ZrSSe-on-SnS₂ bilayer, AbC CbA stacked, with the ZrSSe layer ordered S-Zr-Se upward, sites lettered from the bottom, anions in capitals, strained to a common lattice; HSE06-D3(BJ) on r2SCAN+rVV10 geometries (remark: not checked against measurements); potential step (top vacuum minus bottom vacuum) -98.2 mV
bilayer of MoSiGeN4 (N-Si-N-Mo-N-Ge-N from the bottom) on WSi2N4 in AbBcBbA CbBaBbC stacking, sites lettered from the bottom, anions in capitals, strained to a common lattice; HSE06-D3(BJ) on r2SCAN+rVV10 geometries (remark: not checked against measurements); potential step (top vacuum minus bottom vacuum) -583.4 mV
van der Waals bilayer of MoSSe in AbA BcB registry with the S sides of its two S-Mo-Se layers facing each other, under a vertical pressure of 4 GPa, sites lettered from the bottom, anions in capitals; HSE06-D3(BJ) on r2SCAN+rVV10 geometries (remark: not checked against measurements); potential step (top vacuum minus bottom vacuum) -113.9 mV
antiparallel bilayer of Bi2Se3 in AbCaB CbAcB stacking, sites lettered from the bottom, anions in capitals; HSE06-D3(BJ) on r2SCAN+rVV10 geometries (remark: not checked against measurements; rough at this method's coarser settings); potential step (top vacuum minus bottom vacuum) 5.7 mV
ZrSSe-on-ZrSe₂ bilayer, AbC AbC stacked, with the ZrSSe layer ordered Se-Zr-S upward, sites lettered from the bottom, anions in capitals, strained to a common lattice; rev-vdW-DF2 (remark: not checked against measurements); potential step (top vacuum minus bottom vacuum) 52.2 mV; interlayer shear phonon frequency with the layers treated as rigid 19.8 cm⁻¹; interlayer breathing mode of rigid layers 35.8 cm⁻¹